DFT results

PdPt3Ag [C2/c] by BLYP => D(E) averaged from about 0.2 eV below to about 0.2 eV above EF 1.477 states/eV per atom
Ru2CuPtO8 [Immm] by DFT-r2SCAN => D(E) averaged from about 0.4 eV below to about 0.4 eV above EF 0.599 states/eV per atom
In4Al2N5Sb [P3m1] by DFT-r2SCAN (remark: doubtful) => D(E) averaged from about 0.4 eV below to about 0.4 eV above EF 0.126 states/eV per atom
tetragonal GeAs by GAM => ρλ perpendicular to the c-axis 8.441 10⁻¹⁶ Ω m², ρλ figure of merit for c-axis transport 112.5 10⁻¹⁶ Ω m²
Ba2NiSi3 [Pmm2] by DFT-HSE06 => V/N 24.4 Å^3/atom
LaScSe2 [R-3m] by DFT-HSE06 => computed band gap 0.00 eV
AgCuSb [F-43m] by BEEF-vdW => C44 21.61 GPa, νH 0.372, polycrystalline longitudinal sound velocity 3.461 km/s, polycrystalline transverse sound velocity 1.561 km/s, elastic-constant Debye temperature TD 190.9 K
Sc2PBi [P63/mmc] by HISS => V/N 22.5 Å^3/atom
ScRhCuZn [F-43m] by DFT-HSE06 (remark: without LO-TO splitting) => highest phonon wavenumber at q = 0 (without LO–TO splitting) 245 1/cm
K2PdO2 [Cmc21] by DFT-PBEsol => direction-averaged hole mass mh (harmonic mean) 2.434 m_0, Voigt–Reuss–Hill shear modulus 19.11 GPa, Young's modulus (Voigt–Reuss–Hill average) 51.74 GPa, νH 0.354, polycrystalline longitudinal sound velocity 4.372 km/s
Pt2B [Pnnm] by DFT-PBEsol => polycrystalline longitudinal sound velocity 4.416 km/s, polycrystalline transverse sound velocity 1.893 km/s, elastic-constant Debye temperature TD 271.8 K
HgTeSeS [C2/m] by DFT (LDA) (remark: doubtful: it includes the strain energy of another functional's geometry) => ΔHf -0.11 eV atom⁻¹
HfNbF6 [Fm-3m] by TPSS (remark: doubtful: it includes the strain energy of another functional's geometry) => ΔHf -2.93 eV atom⁻¹
K3ScNb2O8 [P-3m1] by SCAN+rVV10 => V/N 16.0 Å^3/atom
AgInC4N4 [P-43m], at 6 GPa by DFT-r2SCAN => unit-cell parameter a 6.117 Å, ρ_calc 2.371 g/cm3, mean NN distance 1.331 Å, shortest Ag nearest-neighbour distance 2.081 Å, longest Ag–neighbour distance in the first coordination sphere 2.081 Å, relative volume change -12.80 %
Mg3GeSe4 [I-42m] by DFT-PBEsol => computed band gap 1.11 eV